Computed values

[r2SCAN ΔSCF on HSE06 geometries] amorphous Al2O3 on amorphous InGa3Zn2O8, Al atom (bonded to 4 O at 1.73 to 1.86 Å; 1.9 Å from the defect's centre; 0.2 Å into the amorphous InGa3Zn2O8 from the interface) at N on O's site with added H (charge +4; spin moment 2 μB; 0.4 Å into the amorphous InGa3Zn2O8 from the interface) in a stack (remark: atoms' shifts narrowly missed their lab check; one small model of the interface; the mean of any spin-split line; includes a wider rearrangement of the stack; an unsure alignment; the frozen core made Al's shifts 12% off in test molecules): EB(Al 2p, with defect) − EB(Al 2p, same atom without defect) = 0.22 eV
[r2SCAN ΔSCF on HSE06 geometries] amorphous HfO2 on amorphous Al2O3, Al atom (bonded to 5 O at 1.81 to 2.00 Å; 2.7 Å from the defect's centre; 0.2 Å into the amorphous Al2O3 from the interface) at an O vacancy (charge +2; 0.5 Å into the amorphous HfO2 from the interface) in a stack (remark: atoms' shifts narrowly missed their lab check; one small model of the interface; includes a wider rearrangement of the stack; atoms move off their sites; the frozen core made Al's shifts 12% off in test molecules): Al 2p binding energy shift relative to the average inside the defect-free amorphous Al₂O₃ = 0.74 eV